{"formula": "La2Rh2Pd(100) surface", "sg": "P4/mbm", "case": "d_slab = 3.7 Å", "xc": "r2SCAN+SOC", "electron work function [eV]": 2.76}
{"formula": "TiNbGe", "sg": "P-62m", "xc": "PBEsol", "mean atomic volume [Å³ per atom]": 16.1}